Computed values

Ga4TeSeS2 (Pm, #6) / rVV10 (remark: without LO-TO splitting) / highest phonon wavenumber at q = 0 (without LO–TO splitting) 313 cm^-1
ScZrCu4Ga2 (P-6m2), (11-20) surface, 10.4 Å film / r2SCAN meta-GGA / specific surface energy 1.80 J/m^2
(001) HgSnS2 surface (P-1, #2), thickness t = 9.2 Å / r2SCAN+SOC (remark: doubtful: it includes the strain energy of another functional's geometry) / specific surface energy 0.46 J/m^2
HfPtSi2 (Pmn21), (010) surface, 5.7 Å film / DFT (PBEsol) / work function φ 4.58 eV